{"compound": "TaWMo2Se8", "space_group": "Pmm2, No. 25", "system": "(010) in-plane biaxial strain of +2.4%", "method": "PBE+D3(BJ)", "remark": "doubtful", "electronic DOS in a window of about ±0.4 eV centered on the Fermi energy [states/eV per atom]": 0.260}
{"compound": "Hf3Ta3Al2C4", "space_group": "P3m1, No. 156", "method": "r²SCAN", "electronic DOS in a window of about ±0.4 eV centered on the Fermi energy [states/eV per atom]": 0.280}